crystal  case  method  d share of the valence-band top by PBEsol+U+V [%]
3R-copper scandium oxide  element: Cu  PBEsol+U+V  75